{"compound": "AlGaN₂(100) [wurtzite (11-20)]/TiP₂S₆(100) interface", "method": "r2SCAN+rVV10 with HSE06 band edges", "valence offset (film less substrate) [eV]": -0.26, "conduction offset (film less substrate) [eV]": 1.81}
{"compound": "SrTiO₃(100)/tetragonal ZrO₂(001) interface", "method": "r2SCAN+rVV10 with HSE06 band edges", "valence offset (film less substrate) [eV]": 1.08, "conduction offset (film less substrate) [eV]": -1.27}
{"compound": "ScAlO₃(100)/InP(110) interface", "method": "r2SCAN+rVV10 with HSE06 band edges", "valence offset (film less substrate) [eV]": -3.25, "conduction offset (film less substrate) [eV]": 1.90}
{"compound": "Y₂SiO₅(111̄)/TeO₂(100) interface", "method": "r2SCAN+rVV10 with HSE06 band edges", "valence offset (film less substrate) [eV]": -0.24, "conduction offset (film less substrate) [eV]": 2.20}
{"compound": "LaN(100)/Rb₂TeCl₆(100) interface", "method": "r2SCAN+rVV10 with HSE06 band edges", "valence offset (film less substrate) [eV]": 1.92, "conduction offset (film less substrate) [eV]": -0.51}
{"compound": "YVO₄(110)/4H SiC(101̄0) interface", "method": "r2SCAN+rVV10 with HSE06 band edges", "valence offset (film less substrate) [eV]": -2.71, "conduction offset (film less substrate) [eV]": -1.39}
{"compound": "Cu₂CdGeS₄(010)/Bi₂Te₂Se(0001) interface", "method": "r2SCAN+rVV10 with HSE06 band edges", "valence offset (film less substrate) [eV]": -0.40}
{"compound": "ZnSnAs₂(100)/InAs(100) interface, coincidence cell 3", "method": "r2SCAN+rVV10 with dielectric-dependent hybrid r2SCAN band edges", "remark": "not checked against measurements", "valence offset (film less substrate) [eV]": 0.17, "conduction offset (film less substrate) [eV]": 0.51}
{"compound": "BaHCl(001)/CuGaTe₂(110) interface", "method": "r2SCAN+rVV10 with HSE06 band edges", "valence offset (film less substrate) [eV]": -1.42, "conduction offset (film less substrate) [eV]": 1.81}
{"compound": "GaSb(100)/CdZnTe₂(001) [zincblende (100)] interface, coincidence cell 4", "method": "r2SCAN+rVV10 with dielectric-dependent hybrid r2SCAN band edges", "remark": "not checked against measurements", "valence offset (film less substrate) [eV]": 0.61, "conduction offset (film less substrate) [eV]": -0.63}
{"compound": "CdSnAs₂(101)/CdSnP₂(101) interface, coincidence cell 3", "method": "r2SCAN+rVV10 with HSE06 band edges", "remark": "not checked against measurements", "valence offset (film less substrate) [eV]": 0.46, "conduction offset (film less substrate) [eV]": -0.55}
{"compound": "SiS₂(010)/CuInTe₂(001) interface", "method": "r2SCAN+rVV10 with HSE06 band edges", "valence offset (film less substrate) [eV]": -1.29, "conduction offset (film less substrate) [eV]": 1.76}
{"compound": "AlAs(110)/MgGeAs₂(110) interface", "method": "r2SCAN+rVV10 with dielectric-dependent hybrid r2SCAN band edges", "remark": "not checked against measurements", "valence offset (film less substrate) [eV]": -0.29, "conduction offset (film less substrate) [eV]": 0.26}
{"compound": "Te₂SO₇(010)/AlF₃(101̄1) interface", "method": "r2SCAN+rVV10 with HSE06 band edges", "valence offset (film less substrate) [eV]": 2.88, "conduction offset (film less substrate) [eV]": -3.04}
{"compound": "TbN(100)/AlAsO₄(011̄2) interface", "method": "r2SCAN+rVV10 with HSE06 band edges", "remark": "4f levels left out", "valence offset (film less substrate) [eV]": 3.69, "conduction offset (film less substrate) [eV]": -1.82}
{"compound": "rhombohedral CuAlO₂(011̄2)/CuAlTe₂(110) interface", "method": "r2SCAN+rVV10 with HSE06 band edges", "valence offset (film less substrate) [eV]": -1.56, "conduction offset (film less substrate) [eV]": -0.18}
{"compound": "Ba₃TiS₅(001)/Sr₃Sn₂O₇(100) interface", "method": "r2SCAN+rVV10 with HSE06 band edges", "valence offset (film less substrate) [eV]": 2.49, "conduction offset (film less substrate) [eV]": 0.56}
{"compound": "hexagonal BN(0001)/CaSb₂O₆(112̄0) interface", "method": "r2SCAN+rVV10 with HSE06 band edges", "valence offset (film less substrate) [eV]": 2.04, "conduction offset (film less substrate) [eV]": 2.76}
{"compound": "RuSi(110)/cubic ZnS(110) interface", "method": "r2SCAN+rVV10 with HSE06 band edges", "valence offset (film less substrate) [eV]": 1.57, "conduction offset (film less substrate) [eV]": -1.14}
{"compound": "Sr₂PdO₃(001)/SeO₂(100) interface", "method": "r2SCAN+rVV10 with HSE06 band edges", "valence offset (film less substrate) [eV]": 1.74, "conduction offset (film less substrate) [eV]": -1.25}
{"compound": "PbZrO₃(011)/MgTe₂O₅(010) interface", "method": "r2SCAN+rVV10 with HSE06 band edges", "valence offset (film less substrate) [eV]": -0.57, "conduction offset (film less substrate) [eV]": -0.30}
{"compound": "LaN(100)/AgTcO₄(001) interface", "method": "r2SCAN+rVV10 with HSE06 band edges", "valence offset (film less substrate) [eV]": 2.00, "conduction offset (film less substrate) [eV]": 0.12}
{"compound": "InSbS₃(001)/Tm₂O₂S(011̄1) interface", "method": "r2SCAN+rVV10 with HSE06 band edges", "remark": "4f levels left out", "valence offset (film less substrate) [eV]": 0.01, "conduction offset (film less substrate) [eV]": -1.97}
{"compound": "P63/mmc Al5C3N(0001) on C2/m MgV2O6(001)", "method": "r2SCAN+rVV10 with HSE06 band edges", "valence offset (film less substrate) [eV]": 2.71, "conduction offset (film less substrate) [eV]": 1.03}